clean Cu(111) surface, reaction HfCp(OMe)3 → C8H13HfO3* + H* (by C-H scission; HfCp(OMe)3 = (cyclopentadienyl)trimethoxohafnium), in-plane cell area 0.88 nm², pressure of the gas 10 Pa; transition-state theory on rev-vdW-DF2//r2SCAN+rVV10 (remark: this method missed its lab check on sticking probabilities; assumes that the H is carried off; crowded by its periodic images); log10 of the net rate per site in s⁻¹ at 150 °C, ignoring competing reactions -6.9; log10 of the net rate per site in s⁻¹ at 250 °C, ignoring competing reactions -6.3; log10 of the net rate per site in s⁻¹ at 350 °C, ignoring competing reactions -5.8; log10 of the net rate per site in s⁻¹ at 450 °C, ignoring competing reactions -5.4
NH₂-terminated α-cristobalite SiO₂(101) (4.9 NH₂/nm²), reaction N-H* + HfCp(NMe2)3 → N-Hf(C5H5)(NMe2)2* + HNMe2 (HfCp(NMe2)3 = (cyclopentadienyl)tris(dimethylamido)hafnium), in-plane cell area 1.63 nm², pressure of the gas 10 Pa; transition-state theory on r2SCAN+rVV10 (remark: this method missed its lab check on sticking probabilities; the slab has a lower form; the surface is metastable, as it has a lower form); log10 of the net rate per site in s⁻¹ at 150 °C, ignoring competing reactions 0.3; log10 of the net rate per site in s⁻¹ at 250 °C, ignoring competing reactions -0.6; log10 of the net rate per site in s⁻¹ at 350 °C, ignoring competing reactions -1.2; log10 of the net rate per site in s⁻¹ at 450 °C, ignoring competing reactions -1.5
a-Al₂O₃ (7.2 OH/nm²), reaction O-[C8H11O2Si]* + MoCl5 → O-MoCl4* + [C8H11O2Si]Cl at a full inhibitor layer of trimethoxy(phenyl)silane (bound by SiPh(OMe)3 + H* → SiC8H11O2* + CH4O; 1.8 per nm²), in-plane cell area 1.11 nm², pressure of the gas 10 Pa; transition-state theory on rev-vdW-DF2//r2SCAN+rVV10 (remark: not checked against measurements; a product has no bond to the surface, and might desorb; an unconfirmed saddle; one patch of a glass that a learned potential made; other bonds change too; the separated products may be too high; the slab has a lower form; with estimated vibrations); log10 of the net rate per site in s⁻¹ at 250 °C, ignoring competing reactions -3.2; log10 of the net rate per site in s⁻¹ at 400 °C, ignoring competing reactions -2.7; log10 of the net rate per site in s⁻¹ at 550 °C, ignoring competing reactions -2.4
hexagonal-phase La₂O₃(0001) hydroxylated to 10.0 OH groups/nm², reaction HfCl4 → HfCl3* + Cl* at a full inhibitor layer of butanethiol (bound by BuSH + OH* → C4H9S* + H2O; 5.8 per nm²), in-plane cell area 1.20 nm², pressure of the gas 10 Pa; transition-state theory on r2SCAN+rVV10 (remark: not checked against measurements; an unconfirmed saddle; includes a rearrangement of the surface; other bonds change too; the inhibitors move aside, over an unknown barrier; the product can fall back, so it assumes a further step that takes 1 s; the slab has a lower form; the surface has many forms, and lower ones may exist; with estimated vibrations); log10 of the net rate per site in s⁻¹ at 150 °C, ignoring competing reactions -27.1; log10 of the net rate per site in s⁻¹ at 250 °C, ignoring competing reactions -24.6; log10 of the net rate per site in s⁻¹ at 350 °C, ignoring competing reactions -22.9